DFT results

With DFT-LDA, we obtain for hexagonal CoMnSi (fixed MnCoGe cell) a magnetic moment per atom of 0.84 μB/atom.
Calculations on orthorhombic WCrN2 [Imm2, orthorhombic] with AM05 yield a magnetic moment per atom of 0.24 μB/atom.
Calculations on rhombohedral FeLa2CaO6 [R-3, rhombohedral] (fixed SrLa2FeO6 cell) with DFT-LDA yield a magnetic moment per atom of 0.20 μB/atom.
Calculations on trigonal PtVSe4 [P-3m1, trigonal] with r2SCAN+rVV10 yield a magnetic moment per atom of 0.20 μB/atom.
With vdW-DF-cx, we obtain for Ti2VSnSe8 [P-3m1] (on the lattice of Hf2VSnSe8) a magnetic moment per atom of 0.09 μB/atom.
With DFT (PBEsol), we obtain for orthorhombic TiErC4 [Pmmm, orthorhombic] a magnetic moment per atom of 0.40 μB/atom.
Calculations on Fe2CoNi [P4/mmm] with DFT (PBE) yield a magnetic moment per atom of 1.99 μB/atom.
Calculations on hexagonal Zr2Ti [P6_3/mmc, hexagonal] with DFT-LDA yield a magnetic moment per atom of 0.14 μB/atom.
With DFT (PBEsol), we obtain for tetragonal SnAlCe [I4_1md, tetragonal] (biaxially strained by -1.6% in the (001) plane) a magnetic moment per atom of 0.32 μB/atom.
Calculations on orthorhombic VTi2WO8 [Pmmm, orthorhombic] ([100] axis strained by -1.5%, remaining dimensions unchanged) with PW91 yield a magnetic moment per atom of 0.16 μB/atom.
Calculations on IrRhCo2 [P3m1] with revTPSS yield a magnetic moment per atom of 0.88 μB/atom.
Calculations on cubic CdMn [Pm-3m, cubic] with DFT (PBE) yield a magnetic moment per atom of 0.00 μB/atom.
Calculations on orthorhombic NiFeB2 [Imma, orthorhombic] (biaxially strained by +3% in the (001) plane) with DFT (PBE) yield a magnetic moment per atom of 0.21 μB/atom.
With DFT (PBEsol), we obtain for tetragonal CdGd2O4 [I4/mmm, tetragonal] (under 4 GPa pressure) a magnetic moment per atom of 2.00 μB/atom.
With DFT (PBEsol), we obtain for an atomically thin sheet of VPS4 a magnetic moment per atom of 0.32 μB/atom.
Calculations on cubic PbAgCoFe [F-43m, cubic] (under 6 GPa pressure) with DFT (PBEsol) yield a magnetic moment per atom of 1.04 μB/atom.
Calculations on rhombohedral Ru3FeNi4 [R-3m, rhombohedral] (under 5 GPa pressure) with LAK yield a magnetic moment per atom of 1.03 μB/atom.
With HSE06 hybrid DFT, we obtain for trigonal CrAgCs2Cl6 [P-3m1, trigonal] a magnetic moment per atom of 0.30 μB/atom.
Calculations on rhombohedral HfFe2SrO6 [R3, rhombohedral] (biaxially strained by +1% in the (0001) plane) with DFT (PBE) yield a magnetic moment per atom of 0.00 μB/atom.
Calculations on monoclinic Fe4Li3SbO8 [C2/m, monoclinic] with r2SCAN meta-GGA yield a magnetic moment per atom of 0.00 μB/atom.
With DFT (PBE), we obtain for orthorhombic FeRu [Cmmm, orthorhombic] (under 4 GPa pressure) a magnetic moment per atom of 1.60 μB/atom.
With revTPSS, we obtain for rhombohedral FeBiO3 [R3m, rhombohedral] a magnetic moment per atom of 0.68 μB/atom. In the lab, FeBiO3 (perovskite) shows a saturation moment per atom of 0.01 μB (in a saturating field, 5 K, weak ferromagnetism of canted antiferromagnet, epitaxial film, SQUID magnetometry).
Calculations on rhombohedral Ni4Co2Fe [R-3m, rhombohedral] with DFT (PBE) yield a magnetic moment per atom of 1.21 μB/atom.
With DFT (PBE), we obtain for B1 CrN (remark: not the ground state) a magnetic moment per atom of 1.38 μB/atom.